DFT results

[one-shot HSE06 on r2SCAN+rVV10 orbitals and geometries] free-standing (001) slab of monoclinic (P21/c) ZrO2 with 6 cation layers, 2×1 cell, bare, 1 Mg_Zr + 1 V_O per 54 Å² cell, dopants in the second cation layer (remark: not checked against measurements): E_sol, Mg from rock-salt MgO, monoclinic ZrO2 given off = 0.832 eV per Mg